[HSE06+D3(BJ)] Cl1 Cu1 Te2, 2D form, +2.4% biaxial strain in its plane: computed smallest valence-to-conduction band gap at the same k-point = 2.156 eV
[HSE06@PBE] CaSn3O4, sheet, +2% biaxial strain in its plane: computed smallest valence-to-conduction band gap at the same k-point = 2.794 eV
[B3PW91] Al4Te2SeS [P3m1]: computed smallest valence-to-conduction band gap at the same k-point = 2.462 eV
[PBE0@PBE] ordered ZrS0.5Se1.5, 2D form: computed smallest valence-to-conduction band gap at the same k-point = 2.144 eV
[HSE06@PBE] Na2SrSnO4 [P-6m2], -1.6% uniaxial strain along [0001]: computed smallest valence-to-conduction band gap at the same k-point = 2.388 eV
[DFT-HSE06] SnCSi14 [P-42m]: computed smallest valence-to-conduction band gap at the same k-point = 0.669 eV
[GW (G0W0 from PBE)] Mo1 S1 Se1 [P63mc, #186], +1.5% biaxial strain in the (0001) plane: computed smallest valence-to-conduction band gap at the same k-point = 1.885 eV
[DFT-r2SCAN] As3 Ga1 In2 [P3m1, #156] (remark: doubtful: the gap is so narrow that the bands may be crossed or inverted): computed smallest valence-to-conduction band gap at the same k-point = 0.067 eV